First-principles data

r²SCAN run on Re-doped Σ3 (111)[1-10] symmetric tilt grain boundary in bcc W, area per solute atom of 0.70 nm² (remark: not checked against measurements) finished: surface segregation energy from a substitutional site in bulk W, solute at its most stable site on either fracture surface (negative if bound) = -0.60 eV